Compound & Space group & Theory & Result \\
\hline
orthorhombic FeO4Sb & Cmmm, orthorhombic & r2SCAN+U & electrons per atom (filled shells, Fe 3d) 5.6; band centre from the valence band top (filled shells, Fe 3d) -5.63 eV; electrons per atom (filled shells, Sb 5s) 0.7; band centre from the valence band top (filled shells, Sb 5s) -8.45 eV; electrons per atom (filled shells, Sb 5p) 1.0; band centre from the valence band top (filled shells, Sb 5p) -4.95 eV \\
Mn2CrTe6 & P-31m & r2SCAN+rVV10 & electrons per atom (filled shells, Te 5p) 4.4; band centre from the Fermi level (filled shells, Te 5p) -2.87 eV \\
Fe2Ni3Ir & P21/m & DFT-r2SCAN & electrons per atom (filled shells, Fe 3d) 6.6; band centre from the Fermi level (filled shells, Fe 3d) -3.45 eV; electrons per atom (filled shells, Ni 3d) 8.8; band centre from the Fermi level (filled shells, Ni 3d) -2.33 eV; electrons per atom (filled shells, Ir 5d) 8.2; band centre from the Fermi level (filled shells, Ir 5d) -3.36 eV \\
orthorhombic GeSi3Sr4 & Pmm2, orthorhombic & DFT-r2SCAN & electrons per atom (filled shells, Ge 4s) 1.6; band centre from the Fermi level (filled shells, Ge 4s) -8.65 eV; electrons per atom (filled shells, Ge 4p) 3.6; band centre from the Fermi level (filled shells, Ge 4p) -2.55 eV; electrons per atom (filled shells, Si 3p) 3.6; band centre from the Fermi level (filled shells, Si 3p) -2.52 eV \\
tetragonal InNbV2 & P4/mmm, tetragonal & DFT-r2SCAN & electrons per atom (filled shells, In 5p) 2.5; band centre from the Fermi level (filled shells, In 5p) -3.02 eV \\
Sc4MnGa3 & R-3m & DFT-r2SCAN & electrons per atom (filled shells, Ga 4p) 2.6; band centre from the Fermi level (filled shells, Ga 4p) -2.35 eV \\
FePd9Ga2 & P4/mmm & DFT-r2SCAN & electrons per atom (filled shells, Ga 4p) 2.0; band centre from the Fermi level (filled shells, Ga 4p) -3.85 eV \\
tetragonal BaCoGe2Ru & I-4m2, tetragonal & DFT-r2SCAN & electrons per atom (filled shells, Ge 4s) 1.5; band centre from the Fermi level (filled shells, Ge 4s) -8.76 eV; electrons per atom (filled shells, Ge 4p) 3.1; band centre from the Fermi level (filled shells, Ge 4p) -2.86 eV \\
tetragonal AuBaInMg2 & I4mm, tetragonal & DFT-r2SCAN & electrons per atom (filled shells, Ba 5p) 6.0; band centre from the Fermi level (filled shells, Ba 5p) -13.77 eV; electrons per atom (filled shells, Au 5d) 9.8; band centre from the Fermi level (filled shells, Au 5d) -4.67 eV; electrons per atom (filled shells, In 5s) 1.7; band centre from the Fermi level (filled shells, In 5s) -5.36 eV \\
orthorhombic In3IrLaMg & Pmma, orthorhombic & DFT-r2SCAN & electrons per atom (filled shells, In 5s) 1.1; band centre from the Fermi level (filled shells, In 5s) -5.71 eV; electrons per atom (filled shells, In 5p) 2.3; band centre from the Fermi level (filled shells, In 5p) -2.68 eV \\
monoclinic EuF12Sb2 & C2, monoclinic & r2SCAN+rVV10 & electrons per atom (filled shells, Sb 5p) 0.8; band centre from the Fermi level (filled shells, Sb 5p) -9.23 eV; electrons per atom (filled shells, F 2p) 5.4; band centre from the Fermi level (filled shells, F 2p) -7.13 eV \\
orthorhombic Ba3GaGe2In & Imm2, orthorhombic & DFT-r2SCAN & electrons per atom (filled shells, Ga 4s) 1.2; band centre from the Fermi level (filled shells, Ga 4s) -6.38 eV; electrons per atom (filled shells, Ga 4p) 2.6; band centre from the Fermi level (filled shells, Ga 4p) -2.51 eV; electrons per atom (filled shells, Ge 4s) 1.5; band centre from the Fermi level (filled shells, Ge 4s) -7.97 eV \\
orthorhombic CuPdSe2 & Pmna, orthorhombic & DFT-r2SCAN & electrons per atom (filled shells, Cu 3d) 9.6; band centre from the Fermi level (filled shells, Cu 3d) -2.82 eV; electrons per atom (filled shells, Pd 4d) 9.0; band centre from the Fermi level (filled shells, Pd 4d) -2.72 eV; electrons per atom (filled shells, Se 4p) 4.5; band centre from the Fermi level (filled shells, Se 4p) -3.65 eV \\
Zr4CuP & P4/mcc & DFT-r2SCAN & electrons per atom (filled shells, Zr 4d) 3.1; band centre from the Fermi level (filled shells, Zr 4d) -1.58 eV; electrons per atom (filled shells, Cu 3d) 9.6; band centre from the Fermi level (filled shells, Cu 3d) -3.46 eV; electrons per atom (filled shells, P 3p) 3.6; band centre from the Fermi level (filled shells, P 3p) -4.25 eV \\
tetragonal CuLaSi & I4_1md, tetragonal & DFT-r2SCAN & electrons per atom (filled shells, Si 3p) 3.3; band centre from the Fermi level (filled shells, Si 3p) -2.16 eV \\
LaYAuZn & P4mm & DFT-r2SCAN & electrons per atom (filled shells, La 5d) 2.5; band centre from the Fermi level (filled shells, La 5d) -1.80 eV; electrons per atom (filled shells, La 4f) 0.2; band centre from the Fermi level (filled shells, La 4f) -1.34 eV; electrons per atom (filled shells, Y 4d) 2.3; band centre from the Fermi level (filled shells, Y 4d) -2.25 eV \\
cubic Cl6NiRa2 & Fm-3m, cubic & r2SCAN+U+rVV10 & electrons per atom (filled shells, Ni 3d) 8.3; band centre from the valence band top (filled shells, Ni 3d) -3.02 eV; electrons per atom (filled shells, Cl 3p) 5.7; band centre from the valence band top (filled shells, Cl 3p) -2.11 eV \\
Fe(N2H5)2(SO4)2 & P-1 & r2SCAN+U+rVV10 & electrons per atom (filled shells, Fe 3d) 6.2; band centre from the valence band top (filled shells, Fe 3d) -3.09 eV; electrons per atom (filled shells, N 2p) 3.8; band centre from the valence band top (filled shells, N 2p) -7.71 eV; electrons per atom (filled shells, H 1s) 0.4; band centre from the valence band top (filled shells, H 1s) -8.47 eV \\
orthorhombic FeNi3 & Cmmm, orthorhombic & DFT-r2SCAN & electrons per atom (filled shells, Fe 3d) 6.6; band centre from the Fermi level (filled shells, Fe 3d) -3.43 eV; electrons per atom (filled shells, Ni 3d) 8.8; band centre from the Fermi level (filled shells, Ni 3d) -2.42 eV \\
monoclinic C15H11BrF3NO2S & P2_1, monoclinic & r2SCAN+rVV10 & electrons per atom (filled shells, N 2p) 3.2; band centre from the valence band top (filled shells, N 2p) -4.28 eV; electrons per atom (filled shells, S 3p) 3.7; band centre from the valence band top (filled shells, S 3p) -3.23 eV; electrons per atom (filled shells, Br 4p) 5.0; band centre from the valence band top (filled shells, Br 4p) -2.57 eV \\
monoclinic Ni2PdPtV & P2_1/m, monoclinic & DFT-r2SCAN & electrons per atom (filled shells, V 3d) 3.8; band centre from the Fermi level (filled shells, V 3d) -2.69 eV; electrons per atom (filled shells, Ni 3d) 8.8; band centre from the Fermi level (filled shells, Ni 3d) -1.87 eV; electrons per atom (filled shells, Pd 4d) 9.3; band centre from the Fermi level (filled shells, Pd 4d) -3.49 eV \\
monoclinic Cu10La12O31 & C2, monoclinic & DFT-r2SCAN & electrons per atom (filled shells, O 2p) 4.8; band centre from the Fermi level (filled shells, O 2p) -2.83 eV \\
monoclinic Na2Se3Tl2 & C2/m, monoclinic & r2SCAN+rVV10 & electrons per atom (filled shells, Tl 6s) 1.6; band centre from the valence band top (filled shells, Tl 6s) -5.37 eV; electrons per atom (filled shells, Tl 6p) 1.3; electrons per atom (filled shells, Se 4p) 4.7; band centre from the valence band top (filled shells, Se 4p) -2.08 eV \\
monoclinic LiRbTe3Ti & P2_1/m, monoclinic & r2SCAN+rVV10 & electrons per atom (filled shells, Rb 4p) 6.0; band centre from the valence band top (filled shells, Rb 4p) -11.71 eV; electrons per atom (filled shells, Ti 3d) 2.7; band centre from the valence band top (filled shells, Ti 3d) -2.37 eV; electrons per atom (filled shells, Te 5s) 1.8; band centre from the valence band top (filled shells, Te 5s) -10.81 eV \\